r2SCAN+rVV10 predicts that Sb-121 Moessbauer spectrometry of C$_{21}$H$_{30}$CuF$_6$Sb (R3) has an isomer shift against InSb (Sb) of 9.94 mm/s, a quadrupole coupling (Sb) of 0.19 mm/s, a field gradient Vzz (Sb) of -0.44 ×10²¹ V/m² and a field gradient's asymmetry (Sb) of 0.00. r2SCAN predicts that Mn$_3$SnC (Pm$\bar{3}$m) has an elastic constant (C11) of 187 GPa, an elastic constant (C12) of 47.4 GPa and an elastic constant (C44) of 56.2 GPa. r2SCAN+rVV10 predicts that C$_{10}$H$_{12}$Nd$_2$O$_{14}$ (P$\bar{1}$) has an energy of formation of -1.26 eV/atom. r2SCAN+rVV10 gives Na$_2$TmYTe$_4$ (P2/m) an electron density of states mass of 1.1 m_e, an effective density of conduction states at 300 K of 2.8e+19 per cm³, a distance to the next conduction band of 0.01 eV, a hole mass of 0.53 m_e, a hole density of states mass of 1.0 m_e and an effective density of valence states at 300 K of 2.7e+19 per cm³.